DFT results

HSE predicts that SnZnPSb (space group Cc, monoclinic) has a calculated largest energy gap near the Fermi level of 0.881 eV and a calculated occupied-unoccupied gap of 0.881 eV.

r²SCAN predicts that the (100) IrY2Si2 surface (space group P4/mbm, tetragonal) (12.9 Å thick film) has a DOS within ~0.2 eV of EF of 0.584 states/eV per atom.